Calculated properties

HSE06@PBE predicts that YAl7N8 (Cmmm) has a calculated band gap of 4.6 eV. rev-vdW-DF2 predicts that monoclinic ReMoTe4 (Cm, No. 8) has a mean distance from the Te site to its 3 nearest neighbours of 2.746 Å. DFT-LDA predicts that hexagonal SnNbS4 (P-6m2, No. 187) has a formation energy of -0.7 eV per atom. PET-MAD-S 1.6 (machine-learned potential) gives Sr4AlVO8 (C2/m) a volume of 13 Å³ per atom. SevenNet-0 (machine-learned potential) gives B2 RuHf (Pm-3m, No. 221) (remark: without LO-TO splitting) a highest zone-center phonon frequency of 72 cm⁻¹. GW (G₀W₀@PBE) gives orthorhombic ordered Ge0.75Si0.25 (Pmn21, No. 31) a calculated smallest direct gap of 0.621 eV. GGA-PBE gives Ba2MgS3 (P-6) a density of 2.919 g/cm³, a mean distance to the nearest neighbour of 2.618 Å, a lattice constant a of 7.584 Å, a lattice constant c of 4.513 Å and a mean distance from the Mg site to its 3 nearest neighbours of 2.380 Å. PET-MAD-S 1.6+D3(BJ) (machine-learned potential) predicts that tetragonal PbBaF4 (P4/nmm, No. 129) has a bulk modulus of 30 GPa. r2SCAN meta-GGA predicts that tetragonal AlFeLa2O6 (P4/mmm, No. 123) (under 10 GPa) (remark: doubtful) has a largest spin moment on one atom of 2.190 μB. HSE06@PBE gives zinc-blende aluminium phosphide ((001) plane strained biaxially by -2%) a calculated smallest direct gap of 4.261 eV. Experimentally, unstrained AlP (F-43m) has a smallest direct gap of 3.6 eV (298 K, at zone centre). WC predicts that rock-salt HfN (Fm-3m) (+0.5% biaxial strain in the (001) plane) has a density of states within about 0.2 eV of the Fermi level of 0.297 states/eV per atom and a mean Fermi velocity of 11.09 10⁵ m/s. GGA-PBE predicts that Ti4CN (I-4m2) (+2% uniaxial strain along [100], other dimensions held) has a density of states within about 0.2 eV of the Fermi level of 0.551 states/eV per atom. GGA-PBE gives tetragonal Cd3SSe2 (I-4m2, No. 119) a formation energy of -0.6 eV per atom. GGA-PBEsol predicts that B2 MnV has a bulk modulus of 265 GPa. PBEsol+D3 gives monoclinic ordered In0.5Al0.25Ga0.25As (Pm, No. 6) a volume of 25 Å³ per atom. GW (G₀W₀@PBEsol) predicts that BaSrZrTiO6 (Pmm2) (+1.5% uniaxial strain along [001]) has a calculated smallest direct gap of 4.212 eV.